Simulation summary

Q: What does r2SCAN give for a thin (110)-oriented layer of La$_{5}$ScZn$_{4}$ (thickness ≈ 8 Å, Hg substituted for the outermost Zn)?
A: The DOS within ~0.2 eV of E$_{F}$ is 1.017 states/eV per atom.

Q: What does PET-OMat-S (machine-learned potential) give for CaCo$_{2}$Sn$_{2}$ (space group I4/mmm) (remark: without LO-TO splitting)?
A: The ω$_{max}$(Γ) is 242 cm-1.

Q: What does r²SCAN+rVV10 give for a neutral Se vacancy (site 1 of 2) in W3MoSe2Te6 (space group P3m1) (36-atom cell)?
A: The average nearest-neighbor outward relaxation at the defect site is 0.023 Å and the maximum atomic displacement in the host lattice is 0.116 Å.

Task: estimate the PET-OMAD-S (machine-learned potential) result for BaAu$_{2}$SnSb (space group I-4m2) (remark: without LO-TO splitting).
Answer: ω$_{max}$(Γ) 131 cm-1

Q: What does PET-MAD-S 1.6 (machine-learned potential) give for Ti$_{2}$Mo$_{2}$Ru (space group I4/mmm) (remark: without LO-TO splitting)?
A: The ω$_{max}$(Γ) is 319 cm-1.

Task: estimate the HSE06 result for the (010) surface plane of In$_{6}$Ga$_{2}$Bi (space group C2/m) (t$_{film}$ = 7.0 Å).
Answer: DOS within ~0.2 eV of E$_{F}$ 0.416 states/eV per atom

Q: What does r2SCAN give for a cobalt substitutional on nickel in ZrNiInSe$_{3}$ (space group Cmcm) (1 out of 6) (remark: doubtful)?
A: The spin polarization near the Fermi level is 3.27 %, the total spin magnetic moment of the cell is 3.085 Bohr magnetons and the maximum site-projected spin moment is 2.123 Bohr magnetons.

Q: What does MN15 give for K$_{2}$TaNbO$_{6}$ (space group I4mm)?
A: The theoretical electronic band gap is 4.92 eV.
Experiment gives KTa0.5Nb0.5O3 (alloy) a band gap of 3.6 eV.

Q: What does r²SCAN+rVV10 give for a neutral indium-site vacancy (site 1 of 5) in MgIn$_{12}$Sn$_{3}$ (space group P4/mmm) (32 atoms/cell)?
A: The DOS within ~0.4 eV of E$_{F}$ is 0.427 states/eV per atom.

Task: estimate the TM result for LaInO$_{3}$ (space group P6$_{3}$/mmc) (remark: doubtful: it includes the strain energy of another functional's geometry).
Answer: ΔH$_{f}$ -2.62 eV per atom

Q: What does PBEsol give for Ta$_{2}$WTiC$_{4}$ (space group Cmmm)?
A: The DOS within ~0.4 eV of E$_{F}$ is 0.330 states/eV per atom.

Q: What does PET-OMAD-S (machine-learned potential) give for a neutral lead-site vacancy in Pb$_{2}$CdS$_{3}$ (space group Immm) (30-atom host supercell, chemical potentials taken from the elemental phases)?
A: The E$_{form}$ is 1.79 eV.